DFT results

monoclinic IrP3H3 in C2/m, #12 (start: r²SCAN) was studied in G0W0 from r2SCAN, where its smallest vertical quasi-particle gap at the G₀W₀ level with an r²SCAN reference equals 2.78 eV and its smallest vertical gap minus band gap by single-shot GW on r2SCAN orbitals equals 0.44 eV.
trigonal BeHF in P32, #145 was studied in r2SCAN+rVV10, where its calculated bandgap energy equals 7.15 eV.
trigonal barium zinc oxide (BaZnO2) in P3121, #152 was studied in r2SCANh, where its calculated minimum direct band gap equals 3.72 eV, its density equals 5.83 g/cc and its energy relative to competing phases equals -12 meV per atom.
Within r2SCAN, hexagonal scandium tantalum vanadium boride (ScTaVB6) in P-6m2, #187 (no spin) is found to have a shear elastic modulus of 239 GPa and a Young's modulus E of 551 GPa.
orthorhombic lithium yttrium oxide (LiYO2) in Pnma, #62 was studied in PBEsol, where its magnetic moment equals 0.00 μ_B/atom.
monoclinic barium copper nitride (BaCuN) in C2/c, #15 was studied in HSE06, where its calculated bandgap energy equals 0.53 eV.
Within r2SCAN, rhombohedral thallium lanthanum telluride (TlLaTe2) in R-3m, #166 is found to have a density of 6.48 g/cc and an energy relative to competing phases of -32 meV per atom.
Within r2SCAN+rVV10, rhombohedral cesium thorium chloride (Cs7Th6Cl31) in R-3, #148 is found to have a density of 4.37 g/cc, an energy relative to competing phases of 24 meV per atom and an E_coh of 4.46 eV atom⁻¹.
Within HSE06, monoclinic strontium hafnium tantalum oxide (Sr2Hf2Ta2O11) in P21/m, #11 is found to have an E_f of -3.29 eV atom⁻¹.
Within r2SCAN, monoclinic K3Tb(PO4)2 in P21/m, #11 is found to have a density of 3.99 g/cc and an energy relative to competing phases of -45 meV per atom.
orthorhombic Sm-Cd-Ga compound SmCd2Ga2 in Imma, #74 was studied in the free ion's multiplets, where its effective paramagnetic moment μ_eff of the isolated f-electron ion at 300 K equals 1.6 Bohr magnetons.
MgBe3C2 in P4/nmm was studied in r2SCAN+rVV10, where its magnetic moment equals 0.00 μ_B/atom.